[r2SCAN meta-GGA] NiCuS2 [Cmc21]: elastic tensor component C11 = 157 GPa, elastic tensor component C12 = 49.9 GPa, elastic tensor component C13 = 41.9 GPa, elastic tensor component C22 = 158 GPa, elastic tensor component C23 = 83.2 GPa, elastic tensor component C33 = 136 GPa